Task: estimate the DD-r²SCAN result for a Na–Hf defect pair (Naᵢ–Hf(Si)) in alpha-quartz SiO₂ (net magnetization 0 μB (q = +1), 1 μB (q = 0)) (remark: one charge is never the lowest (negative U)).
Answer: offset ΔQ of the potential energy curve minima for charge states +1 and 0 4.82 amu^½ Å and largest shift in atomic position between the relaxed +1 and 0 charge states 0.41 Å

Task: estimate the r2SCAN result for the (111) surface of GaP (F-43m) (18.9 Å slab, with a stepped cut in a cell of 7.71 × 7.71 Å at 60°, on one of the slab's two faces, for the outermost Ga atom) (remark: may depend on the slab's thickness).
Answer: Bader partial charge Q_B (min. of 2 distinct values) 0.77 e, q_Bader (higher of 2 distinct values) 0.78 e, nearest-neighbor Ga–P distance (smaller of 2 distinct values) 2.289 Å and d_min(Ga–P), higher of 2 distinct values 2.404 Å

Q: What does LDA give for Zn and Si co-doped wurtzite Al₀.₆₇Sc₀.₃₃N (2.08% and 2.08% of cation sites, respectively) (cell relaxed to zero stress, single Al₃₀Sc₁₆SiZnN₄₈ SQS, lowest-energy polarization inversion path found with no imposed uniformity, 48 f.u.) (remark: not checked against measurements)?
A: The polarization reversal barrier is 58.3 meV per formula unit.

Task: estimate the r²SCAN+rVV10//rev-vdW-DF2 result for the elementary step *SiF₃CH₃ → *SiF₂CH₃ + *F on tetragonal-phase MoSi₂(110) with mixed Mo/Si termination (remark: the same calculation in rev-vdW-DF2 missed its lab check; DFT didn't follow the whole path).
Answer: forward activation barrier from the adsorbed reactant 0.70 eV and E_a,app (from the gas-phase reactant) 0.20 eV

Q: What does r²SCAN on HSE06 geometries give for Mg on Hf's site next to Nb on Hf's site in monoclinic HfO2 (P21/c) (charge -2, spin 1/2, about C1 symmetry, nucleus: O with 1 Nb at 1.92 Å, 1 Mg at 2.05 Å and 1 Hf at 2.08 Å, 1.92 Å from the atom with the most spin)?
A: The ¹⁷O nuclear quadrupole coupling e²Qq/h is 2.05 MHz and the net spin within the atom's Voronoi cell is 0.029 electrons.

Q: What does HSE06 ΔSCF on r²SCAN+rVV10 geometries give for a surface Zn atom (bonded to 3 O, and to Cl of the adsorbate; 0.1 Å above the adsorbate-free surface's top heavy atom; one of 3 alike) beside the adsorbed product of the step TiCl3* → TiCl2* + Cl* (earlier: TiCl4 dissociates at its bond to Cl) on bare wurtzite ZnO(10-10) (coverage 0.75 per nm²) (remark: its lab check passed, but had no case like this; its calibration, in a metal, may not carry over; the product may have lower forms)?
A: The Zn 2p3/2 core ionization energy (relative to the vacuum level of the surface with no adsorbate, calibrated using one experimental peak) is 1026.80 eV.

Task: estimate the PBEsol ΔSCF on r²SCAN+rVV10 geometries result for a surface In atom (bonded to 3 P, and to Cl of the adsorbate; 0.3 Å below the adsorbate-free surface's top heavy atom) beside the adsorbed product of the step TiCl4 → TiCl3* + Cl* on bare InP(110) (coverage 0.68 per nm²) (remark: its lab check passed, but had no case like this; its calibration, in a metal, may not carry over; the product may have lower forms).
Answer: In 3d5/2 core ionization energy (relative to the vacuum level of the surface with no adsorbate, calibrated using one experimental peak) 449.18 eV

Task: estimate the HSE06 result for Au on a lattice site in Ge (at the measured lattice, charge -2, spin 1/2, about Cs symmetry, nucleus: Ge with 4 Ge at 2.45 to 2.46 Å, 4.05 Å from the atom with the most spin, mean of 2 alike) (remark: sensitive to the k-mesh).
Answer: net spin within the atom's Voronoi cell 0.031 electrons, s-projected spin magnetization within the atom's PAW sphere 0.003 electrons, integrated p spin density inside the atomic PAW sphere 0.017 electrons and d-projected spin magnetization within the atom's PAW sphere 0.001 electrons

Q: What does PBEsol on HSE06 geometries give for Co at the Hf position in hafnon (HfSiO₄) (charge -3, spin 1, about C2v symmetry, nucleus: Si with 4 O at 1.60 to 1.64 Å, 3.48 Å from the atom with the most spin, mean of 2 alike)?
A: The net spin within the atom's Voronoi cell is 0.001 electrons.

Q: What does harmonic transition-state theory on r²SCAN+rVV10//rev-vdW-DF2 give for the reaction SiH2Cl2* → SiHCl2* + H* on Si-terminated IrSi(011) (axes b < a < c) precovered with 2.5 CH2CHCH2 per nm² (slab area 1.57 × 10⁻¹⁴ cm² per cell) (remark: the same calculation in rev-vdW-DF2 missed its lab check on clean surfaces' barriers)?
A: The base-10 logarithm of the forward reaction rate constant in s⁻¹ at 200 °C is 4.7, the base-10 logarithm of the forward reaction rate constant in s⁻¹ at 300 °C is 5.9, the base-10 logarithm of the forward reaction rate constant in s⁻¹ at 400 °C is 6.8, the log10 of the site-normalized backward rate constant in s⁻¹ at unit coverages, 300 °C is -8.3 and the base-10 logarithm of the reaction probability per incident gas molecule at 300 °C, if not blocked by the layer is -6.7.

Q: What does HSE06 give for N on O's site in amorphous Ga-Zn oxide (Ga:Zn = 1:1) (remark: a learned potential made the glass; not checked against measurements, and a related check on crystals missed; a single hole may be bound too weakly)?
A: The spread (1σ) of the +1/0 defect transition level over sites is 0.41 eV, the spread (1σ) of the 0/-1 defect transition level over sites is 0.28 eV, the standard deviation over sites of the (+1/0) transition level above the valence band maximum is 0.35 eV and the standard deviation over sites of the (0/-1) transition level above the valence band maximum is 0.30 eV.

Task: estimate the PBEsol result for Co/Ni(2 ML)/Cu(100) (single adatom, pseudomorphic film) (remark: the added element's arrangement is assumed).
Answer: shortest interatomic distance to Ni at the top of the lowest hopping barrier 2.13 Å, z_TS − z_top(clean) for the lowest-barrier hop 1.53 Å, Bader charge at the saddle point for the most favorable hop 0.19 e and absolute value of the Hirshfeld-projected spin moment on the adatom, easiest-hop TS 2.15 μB